Computed values

r²SCAN with HSE06 band edges predicts that the point defect Cu_i in copper thiocyanate (#186) (in equilibrium with the host's decomposition products) has a defect formation enthalpy with the Fermi energy at midgap of 1.89 eV.
DFT (r2SCAN) gives a (100)-oriented Y11Ni4In9 surface (#65) (outermost layer half a layer of Y, subsurface Y) an outward relaxation of surface Y atoms relative to the slab center of -0.16 Å.
hybrid DFT (HSE06) gives the point defect Sn_Bi in BiGaTeO6 (#149) a transition level ε(−/+) measured from the VBM of 1.96 eV and a transition level ε(−/+) measured down from the CBM of 1.63 eV.
r²SCAN+rVV10 with HSE06 band edges gives interstitial H in AgAlSiSe4 (I-4) (in the growth that favours it most) a defect formation enthalpy with the Fermi energy at midgap of 1.94 eV.
r²SCAN+rVV10 with HSE06 band edges predicts that In vacancy in BaIn2Se4 (Fddd) (site 32h at 0.09 0.3 0.25, in the growth that favours it most) has a defect formation enthalpy with the Fermi energy at midgap of 2.16 eV.
r²SCAN with HSE06 band edges predicts that the point defect Lu_i in lutetium(III) oxide (#206) (remark: further charges may be stable) has a ZPL (h⁺ capture at q = +2) of 3.80 eV, a Franck–Condon shift for hole capture at charge +2 of 0.97 eV, a mean phonon energy ħω for hole capture at q = +2 of 48 meV, a lower-bound Huang-Rhys factor for capture of a hole by the defect with charge +2 of 20.2, a classical hole capture barrier from the configuration coordinate diagram (initial charge +2) of 2.07 eV and an emission peak energy for radiative hole capture in charge state +2 of 2.83 eV.
hybrid DFT (HSE06) gives the (100) surface of Zn2SnO4 (P4122) (ending in half a plane of Zn2O4 over ZnSn, from the bulk band edges) an EA of 3.88 eV. In experiments on Zn2SnO4 (Fd-3m), the electron affinity is 4.33 eV.
hybrid DFT (HSE06) predicts that a substitutionally disordered alloy of ZnSnP0.208Sb1.792 (#122) has a band gap to the lowest conduction band at (0.5, 0.5, 0) on the Brillouin zone boundary of 0.79 eV and a band gap to the lowest conduction band at (0, 0, 1) on the Brillouin zone boundary of 1.01 eV.